Compound & Symmetry & Functional & Remark & Result & measured \\
\hline
EuLa2O4I & P4/mmm & r2SCAN & without LO-TO splitting & highest Γ-point phonon frequency 522 cm-1 & - \\
B1 ZrN & - & GW (G₀W₀@PBEsol) & - & calculated energy gap 0.00 eV & band gap 0 eV (NaCl type, a metal, no gap) \\